zinc selenide, (Li_{Zn} + Hᵢ) complex, charge 0, atom: Li with 3 Se at 2.39 to 2.40 Å, part of the defect; HSE06 ΔSCF on r2SCAN geometries (remark: such values missed their lab check, which had only other elements); Li 1s XPS chemical shift vs. Li on the Zn site (q = -1) 1.01 eV